Simulation summary

tetragonal niobium carbide (Nb₃C₂) (P4/mbm, #127), lattice fixed to that of Nb₃B₂ by r²SCAN => density of states within about 0.2 eV of the Fermi level 0.476 states/eV per atom
tetragonal Co₂WGeSi₂ (P4mm, #99) by LDA+SOC => density of states within about 0.2 eV of the Fermi level 0.669 states/eV per atom
tetragonal gold copper tin antimonide (Au₂Cu₂SnSb) (I4mm, #107), (001) in-plane biaxial strain of +1% by HSE => density of states within about 0.2 eV of the Fermi level 0.238 states/eV per atom, mean in-plane stress, positive in tension 1.082 GPa
rhombohedral indium gold arsenide (In₂Au₃As₅) (R3m, #160) by rev-vdW-DF2 => density of states within about 0.2 eV of the Fermi level 0.558 states/eV per atom
VPt5 (P4/mmm) by r²SCAN+rVV10 => density of states within about 0.2 eV of the Fermi level 1.116 states/eV per atom
Cu2Au2Ag (C2/c), +1.5% biaxial strain in the (001) plane, other dimensions held by v2-sregTM => density of states within about 0.2 eV of the Fermi level 0.283 states/eV per atom
hexagonal ZrAuAl intermetallic (P6₃/mmc, #194), uniaxially strained by +3% along [112̄0] by BEEF-vdW => density of states within about 0.2 eV of the Fermi level 0.826 states/eV per atom, energy relative to the unstrained cell 7.840 meV/atom, uniaxial stress, positive in tension 4.592 GPa
trigonal PtRh₂ intermetallic (P3̄m1, #164) by r²SCAN => density of states within about 0.2 eV of the Fermi level 1.538 states/eV per atom, mean Fermi velocity 4.120 10⁵ m/s, Drude plasma energy (mean over directions) 8.420 eV, Drude plasma energy (in the basal plane) 8.776 eV, Drude plasma energy (along c) 7.660 eV, resistivity times mean free path, ρλ (mean over directions) 3.749 10⁻¹⁶ Ω m²